Simulation summary

We ran PBEsol+D3(BJ) on CaGaAsO [#186] and found that its orientationally averaged effective hole mass (harmonic average) is 0.203 m_e.
We ran r²SCAN+D3(BJ) on C₁₄H₈N₂Se₃ [#29] (pressure: 8 GPa) (remark: doubtful: the cell isn't fully relaxed) and found that its orientationally averaged effective hole mass (harmonic average) is 1.042 m_e.